Calculated properties

In experiments on unstrained Ta2O5 (phase not stated), the band gap is 4.2 eV (300 K). Calculations on Ta2O5 in Cmmm (+1.6% biaxial strain in the (010) plane) with hybrid DFT (HSE06) yield a calculated band-gap energy of 3.49 eV.